Computed values

When the (10$\bar{1}$1) TiCo$_6$Si$_6$ surface (P6/mmm, No. 191) (7.3 Å thick layer) is calculated with DFT-PBEsol, the electronic density of states near the Fermi level (within about 0.2 eV) is 0.782 states/eV per atom and the highest spin magnetic moment among all atomic sites is 0.000 Bohr magnetons.

We ran HSE03 on a (101) film of YNi2Cu4 (about 8 Å thick (on the ordered crystal's own axes), with Pd for the outermost Cu) (remark: doubtful) and found that its electronic density of states near the Fermi level (within about 0.2 eV) is 0.472 states/eV per atom.

When the (10-11) surface of Y4Ir2Pd (R-3m) (4.1 Å film) is calculated with optB88-vdW, the electronic density of states near the Fermi level (within about 0.2 eV) is 0.731 states/eV per atom.

We ran DFT-PBEsol on the (10$\bar{1}$0) Fe$_2$Co surface (P$\bar{3}$m1, No. 164) (3.4 Å thick layer) and found that its electronic density of states near the Fermi level (within about 0.2 eV) is 0.810 states/eV per atom, its spin polarization around the Fermi energy is -59.89 % and its highest spin magnetic moment among all atomic sites is 2.865 Bohr magnetons.

When the (110) surface of NbPt2 (I4/mmm) (7.2 Å film) is calculated with TASK, the electronic density of states near the Fermi level (within about 0.2 eV) is 0.521 states/eV per atom.

We ran hybrid DFT (HSE06) on the (100) surface of RhPt3 (I4/mmm) (5.8 Å film) (remark: doubtful) and found that its electronic density of states near the Fermi level (within about 0.2 eV) is 1.047 states/eV per atom.

When the (110) IrRh surface (Pmmn, No. 59) (11.0 Å thick layer) is calculated with DFT (LDA), the electronic density of states near the Fermi level (within about 0.2 eV) is 1.217 states/eV per atom.

When PdAuIn (R-3m) is calculated with HSEsol+SOC, the electronic density of states near the Fermi level (within about 0.2 eV) is 0.347 states/eV per atom.